DFT results

m-HfO2, niobium–indium defect pair (Nb_Hf–In_Hf), charge 0, atom: Nb with 7 O at 1.88 to 2.27 Å, part of the defect by PBEsol ΔSCF on r2SCAN geometries (remark: such values missed their lab check, which had only other elements) => Nb 3d core-level binding energy shift relative to substitutional Nb on the Hf site in charge state +1 -0.31 eV